Computed values

1. Ni₃Si (trinickel silicide) (I4/mmm), at the lattice parameters of Ni₃Ge: DFT (PBEsol) lowest q = 0 optical phonon frequency ν_opt (minus sign if imaginary) 170.1 cm-1
2. Na₂BaSnCl₆ (sodium barium tin chloride) (R3), at the lattice parameters of Na₂SrSnCl₆: DFT (r2SCAN) lowest q = 0 optical phonon frequency ν_opt (minus sign if imaginary) 60.00 cm-1